## β-Si$_3$N$_4$, substitutional Cd on the Si site (Cd$_{Si}$), charge state -2, free-carrier scattering neglected, defect concentration 1 × 10²⁰ cm⁻³
r2SCAN + T-matrix and Boltzmann transport results
remark: this method missed its lab check on dopants that give free carriers; the defect's scattering is probably a little low; this method makes the pure crystal's conductivity far too high
mean phonon-defect scattering rate τ⁻¹ at a frequency of 2 THz: 18 ns⁻¹
mean phonon-defect scattering rate τ⁻¹ at a frequency of 3 THz: 320 ns⁻¹
mean phonon-defect scattering rate τ⁻¹ at a frequency of 4 THz: 280 ns⁻¹
mean phonon-defect scattering rate τ⁻¹ at a frequency of 6 THz: 220 ns⁻¹
mean phonon-defect scattering rate τ⁻¹ at a frequency of 8 THz: 190 ns⁻¹
mean phonon-defect scattering rate τ⁻¹ at a frequency of 12 THz: 160 ns⁻¹

## ZnInGaO$_4$ (space group #160), substitutional Gd on the Zn site (Gd$_{Zn}$), ordered model, q = +1, n$_{def}$ = 1×10²⁰ cm⁻³, without phonon-carrier scattering
HSE06 (partly with r2SCAN force constants) + T-matrix and Boltzmann transport results
remark: the same calculation in r2SCAN missed its lab check on dopants that give free carriers; the defect's scattering is probably a little low; the real, disordered material conducts heat much less well
mean phonon-defect scattering rate τ⁻¹ at a frequency of 0.5 THz: 0.079 ns⁻¹
mean phonon-defect scattering rate τ⁻¹ at a frequency of 1 THz: 1.7 ns⁻¹
mean phonon-defect scattering rate τ⁻¹ at a frequency of 1.5 THz: 25 ns⁻¹
mean phonon-defect scattering rate τ⁻¹ at a frequency of 2 THz: 100 ns⁻¹
mean phonon-defect scattering rate τ⁻¹ at a frequency of 3 THz: 63 ns⁻¹
mean phonon-defect scattering rate τ⁻¹ at a frequency of 4 THz: 53 ns⁻¹